Simulation summary

Q: What does HISS+SOC give for the (10-10) surface of Sc3Pd2Zn3 (space group No. 189) (17.9 Å thick layer)?
A: The E_vac − EF is 3.3 eV.

Task: estimate the MACE-MPA-0 (machine-learned potential) result for a neutral Ag vacancy in BaMgAgGa (space group No. 160) (32-atom host supercell, chemical potentials taken from the elemental phases).
Answer: ΔEf 0.8 eV